DFT results

With r2SCAN, we obtain for orthorhombic HfNb3Ta4Ge4 in Amm2, No. 38 a mean distance from Nb to its 5 nearest neighbours of 2.737 Å.